formula & space group & case & theory & remark & hole mass (harmonic mean over directions) [m_e] \\
\hline
Y2H2ClI3 & P3m1 & - & r2SCAN+rVV10 & - & 1.130 \\
Cs2Tl2NiPdSe4 & Pmm2, no. 25 & periodic 1/1 multilayer & DFT-r2SCAN & doubtful & 0.960 \\
Pb3SnSeSTe2 & Pm, no. 6 & periodic 2/2 multilayer & DFT-PBEsol & doubtful: the gap is so narrow that the bands may be inverted & 0.108 \\
K2AlRhSeS3 & Cm, no. 8 & periodic 1/1 multilayer & DFT-PBEsol & doubtful & 1.076 \\
ordered Si0.5Ge0.5S2 & Pc, no. 7 & periodic 2/2 multilayer & DFT-HSE06 & doubtful & 0.762 \\
Mg2Zn2SSe3 & Fmm2 & 1 + 1 superlattice & DFT-PBEsol & - & 0.378 \\
ordered LiAuSe0.5S0.5 & Amm2, no. 38 & periodic 1/1 multilayer & rSCAN & - & 0.491 \\
plumbous oxide (PbO) & Pmn21, no. 31 & - & TASK & - & 1.887 \\
YScN2 & P4/mmm, no. 123 & periodic 1/1 multilayer & MS-B86bl & - & 0.357 \\
ordered Y2CSe0.5S0.5 & R3m, no. 160 & periodic 1/1 multilayer & DFT-PBEsol & doubtful: the gap is so narrow that the bands may be inverted & 0.593 \\
KBaSb & P63/mmc, no. 194 & - & DFT-PBEsol & doubtful: the gap is so narrow that the bands may be inverted & 0.156 \\
ordered PtSn0.5Ge0.5O & Pc, no. 7 & periodic 1/1 multilayer & DFT-PBEsol & - & 0.981 \\